{"formula": "CH4N2O", "sg": "P21212", "case": "at 0.5 GPa", "xc": "RS-DDH", "calculated direct gap E_g,dir [eV]": 9.090}
{"formula": "Ga2InTeSe2", "case": "2D slab, +3% in-plane uniaxial strain perpendicular to the shortest lattice vector, other dimensions fixed", "xc": "GGA-PBEsol", "directionally averaged hole effective mass (harmonic mean) [m_0]": 0.227, "E_strain [meV per atom]": 5.091, "σ_2D (uniaxial, tensile positive) [N/m]": 1.682}
{"formula": "KBiSeTe", "sg": "R3m", "xc": "GGA-PBEsol", "ΔE_f [eV per atom]": -0.69}
{"formula": "ScSb3Se4Te2", "case": "2D slab, +1% in-plane uniaxial strain perpendicular to the shortest lattice vector", "xc": "r²SCAN", "electron effective mass m* [m_0]": 0.21}